Computed values

MgAl₂O₄(110) on top of orthorhombic perovskite BaTiO₃(010), coincidence cell 2 | r2SCAN+rVV10 | interface separation energy 2.70 J m⁻² | shortest interfacial contact distance 1.84 Å | interfacial dipole energy 0.499 eV
Ta(110) on ZrO2(111) (baddeleyite structure) | r2SCAN+rVV10 | metal–substrate distance 1.29 Å